TaAu3Zn2 [P4/mmm, tetragonal] by r2SCAN meta-GGA -> Fermi-level DOS including spin-orbit effects 0.34 per eV per atom
BaRhNpS3 [P21/m, monoclinic] by r2SCAN meta-GGA -> Fermi-level DOS including spin-orbit effects 0.39 per eV per atom
Ta2Rh3Pt3 [Pmmm, orthorhombic] by r2SCAN meta-GGA -> Fermi-level DOS including spin-orbit effects 0.50 per eV per atom, cohesive energy E_c including the spin-orbit interaction 6.51 eV per atom
Hf3CoGa3 [C2/m, monoclinic] by r2SCAN meta-GGA -> Fermi-level DOS including spin-orbit effects 0.55 per eV per atom
Hf4Ni2Ga5 [P2/m, monoclinic] by r2SCAN meta-GGA -> Fermi-level DOS including spin-orbit effects 0.43 per eV per atom
FeCoIrGa [F-43m, cubic] by r2SCAN meta-GGA -> Fermi-level DOS including spin-orbit effects 0.18 per eV per atom
HfNbAg2Ge4 [P4mm] by r2SCAN meta-GGA -> Fermi-level DOS including spin-orbit effects 0.24 per eV per atom
Ca3Au2Ge4 [C2/m] by r2SCAN meta-GGA -> Fermi-level DOS including spin-orbit effects 0.40 per eV per atom
La2Pd2SbAs [P-6m2] by r2SCAN meta-GGA -> Fermi-level DOS including spin-orbit effects 0.19 per eV per atom
SrSnSi [C2/m, monoclinic] by r2SCAN meta-GGA -> Fermi-level DOS including spin-orbit effects 0.11 per eV per atom
MnSbSe3 [Pnma, orthorhombic] by r²SCAN+rVV10 -> Fermi-level DOS including spin-orbit effects 0.23 per eV per atom
NpTi4S8 [R-3m, rhombohedral] by r2SCAN meta-GGA -> Fermi-level DOS including spin-orbit effects 0.40 per eV per atom
HfAuZn11 [C2/m, monoclinic] by r2SCAN meta-GGA -> Fermi-level DOS including spin-orbit effects 0.21 per eV per atom
V3W [P4/mmm] by r2SCAN meta-GGA -> Fermi-level DOS including spin-orbit effects 1.22 per eV per atom, cohesive energy E_c including the spin-orbit interaction 5.41 eV per atom
PdV2Te6 [C2/m, monoclinic] by r²SCAN+rVV10 -> Fermi-level DOS including spin-orbit effects 0.28 per eV per atom
TaFe2Rh [P4/mmm, tetragonal] by r2SCAN meta-GGA -> Fermi-level DOS including spin-orbit effects 0.58 per eV per atom, cohesive energy E_c including the spin-orbit interaction 5.66 eV per atom